amorphous InGaZnO4 generated with a cooling rate of 270 K/ps, O atom (bonded to 1 In and 2 Ga; 2.44 Å from the defect) at an O vacancy holding one H (charge -1; as H on metal; the missing O was bonded to 1 In, 1 Ga and 1 Zn; nearest metals Zn at 1.5 Å, Ga at 2.0 Å, In at 2.8 Å, In at 3.2 Å and Ga at 3.3 Å) | LAK on r2SCAN geometries (remark: such values missed their lab check; a learned potential made the glass; it may ionize in a larger cell; metals trap two of the electrons, and in HSE06 such forms are almost never as stable as charge +1) | quadrupole coupling C_Q of ¹⁷O: 5.10 MHz